| Crystal | Space group | Functional | Formation energy [eV/atom] |
|---|---|---|---|
| Yb2(CN2)3 | R-3c | r²SCAN | -0.74 |